First-principles data

formula  symmetry  case  method  remark  ΔEf [eV]
galena (PbS)  Fm-3m  neutral vacancy on the lead sublattice, 32-atom cell, Pb-rich growth conditions  SevenNet-l3i5 (machine-learned potential)  -  1.70
CaBe2Ge2  P4/nmm  neutral vacancy on the calcium sublattice, vs. pure elements, 30 atoms/cell  PBE  -  2.83
GeSiN2O  Cm  neutral vacancy on the oxygen sublattice (next to 2 Ge), vs. pure elements, 30 atoms/cell  PBE  doubtful: it includes the strain energy of another functional's geometry  2.67
Ni3N  P6322  neutral N vacancy, 24-atom cell, Ni-rich  PBEsol  -  0.69